First-principles data

tetragonal (P42/nmc) Hf0.5Zr0.5O2 with Y on 12.5% of the cation sites and Mo on 6.25% of the cation sites, stress-free, one quasi-random Hf13Zr13Y4Mo2O64 cell by r²SCAN+rVV10 (remark: the tetragonal cell is distorted, and is tetragonal only on average) → mean Born dynamical charge of Y 4.00 e, mean Born dynamical charge of Hf 5.34 e, mean Born dynamical charge of Zr 5.44 e, mean Born dynamical charge of Mo 6.05 e, mean Born dynamical charge of O -2.63 e